Simulation summary

1. amorphous Sb39Ge17Te44: r2SCAN+rVV10 (remark: a learned potential made the glass; this method failed its lab check; its conductivities tend to be low) κAF at 100 K 0.145 W/m·K, κAF at 150 K 0.150 W/m·K, κAF at 200 K 0.152 W/m·K, κAF at 250 K 0.153 W/m·K, κAF at 400 K 0.155 W/m·K, κAF at 500 K 0.155 W/m·K
2. amorphous Zr90La10 oxynitride with 39% N: r2SCAN+rVV10 (remark: a learned potential made the glass) electronic contribution to the dielectric constant 5.95, zero-frequency dielectric constant 29.9
3. amorphous Ta57Nb43 oxide: r2SCAN with HSE06's shift (remark: a learned potential made the glass) theoretical optical band gap (Tauc) 4.387 eV, refractive index (633 nm) 2.112
4. amorphous Te-Si (47 at.% Si, balance Te): r2SCAN+rVV10 (remark: a learned potential made the glass) mass density ρm 4.151 g cm⁻³, E 27.619 GPa, mean coordination number 2.943, average bond distance 2.490 Å, formation energy per atom (E_form) 0.047 eV per atom
5. amorphous SiAlON (28.7 at.% Si, 13.5 at.% Al, 18.5 at.% O and 39.3 at.% N): DFT-r2SCAN (remark: a learned potential made the glass) zero-frequency dielectric constant 7.984
6. amorphous silicon magnesium boron oxide (Mg/(Si+Mg+B) = 0.28, B/(Si+Mg+B) = 0.09): r2SCAN+rVV10 (remark: a learned potential made the glass) average bond distance 1.741 Å, formation energy per atom (E_form) -2.929 eV per atom
7. amorphous Si72B14Mg14 oxide: r2SCAN+rVV10 (remark: a learned potential made the glass) mass density ρm 2.320 g cm⁻³, E 65.763 GPa, mean coordination of the cations 3.935, average bond distance 1.652 Å, formation energy per atom (E_form) -2.904 eV per atom
8. amorphous SiAlON (23.6 at.% Si, 13.8 at.% Al, 51.9 at.% O and 10.6 at.% N): r2SCAN with HSE06's shift (remark: a learned potential made the glass) theoretical optical band gap (Tauc) 5.792 eV, refractive index (633 nm) 1.621